First-principles data

W2MoTe2SSe3, freestanding sheet, +0.75% in-plane biaxial strain by DFT (PBE) -> conduction-band effective mass 0.43 m0
tetragonal SrPbZr2O6 (P4/mmm) by SCAN (remark: doubtful) -> conduction-band effective mass 0.82 m0
beta-manganese pyrovanadate, ε = +3% along [100], all other strain components zero by DFT (PBE) -> conduction-band effective mass 1.41 m0
orthorhombic RuAs2 (ruthenium diarsenide) (Pnnm), fixed RuP2 cell by DFT (PBEsol) (remark: doubtful: the gap is so narrow that the bands may be inverted) -> conduction-band effective mass 0.64 m0